Calculated properties

Ba3Se4I2 in #15 by r²SCAN+rVV10 → E(VB) − E(VB−1) 0.15 eV
calcium nickel oxide CaNiO3 in #194 by r²SCAN+U → E(VB) − E(VB−1) 0.23 eV
radium thorium sulfide Ra3ThS7 in #44 by r²SCAN+rVV10 → E(VB) − E(VB−1) 0.15 eV
strontium lanthanum protactinium phosphide Sr2LaPaP4 in #10 by r²SCAN+rVV10 → E(VB) − E(VB−1) 0.19 eV
intermetallic Cs3K2AgBi2 in #166 by r²SCAN+rVV10 → E(VB) − E(VB−1) 0.00 eV
Tb2Li3SbS6 in #12 by DFT (r2SCAN) → E(VB) − E(VB−1) 0.94 eV
SiO2 in #139 by DFT (r2SCAN) → E(VB) − E(VB−1) 0.07 eV
Li2Ca2P6O18·8H2O in #2 by DFT (r2SCAN) → E(VB) − E(VB−1) 0.00 eV
barium calcium magnesium phosphide BaCaMgP2 in #36 by r²SCAN+rVV10 → E(VB) − E(VB−1) 0.21 eV
silver phosphide Ag2P7 in #12 by DFT (r2SCAN) → E(VB) − E(VB−1) 0.07 eV
lithium indium rhodium oxide Li4In3RhO8 in #166 by DFT (r2SCAN) → E(VB) − E(VB−1) 0.02 eV
rubidium lithium lutetium oxide RbLiLu2O4 in #63 by DFT (r2SCAN) → E(VB) − E(VB−1) 0.02 eV
Rb3CaPb2F9 in P-3m1 by DFT (r2SCAN) → E(VB) − E(VB−1) 1.97 eV
C13H18N2O2S in P-1 by r²SCAN+rVV10 → E(VB) − E(VB−1) 0.02 eV
lithium lanthanum hafnium nitride LiLaHf2N4 in #63 by DFT (r2SCAN) → E(VB) − E(VB−1) 0.01 eV
zinc phosphide Zn3P2 in #206 by DFT (r2SCAN) → E(VB) − E(VB−1) 0.00 eV